crystal; space group; method; result
Zr2Ni4AlSi3; P-4m2, tetragonal; r2SCAN; "average atomic basin volume of zirconium from Bader analysis 13.8 Å3; average atomic basin volume of nickel from Bader analysis 15.5 Å3; average atomic basin volume of aluminum from Bader analysis 5.8 Å3; average atomic basin volume of silicon from Bader analysis 14.1 Å3"
YInCl4; C2/c, monoclinic; r2SCAN+rVV10; calculated bandgap energy 3.50 eV
LaIrP2; R-3m, rhombohedral; r2SCAN; "real dielectric function ε_1(633 nm) 9.5; imaginary relative permittivity (2nk) at 633 nm 19"
Co5IrAl6; Cmmm, orthorhombic; r2SCAN; "distance between the nearest cobalt and aluminum atoms 2.44 Å; distance between the nearest iridium and aluminum atoms 2.52 Å"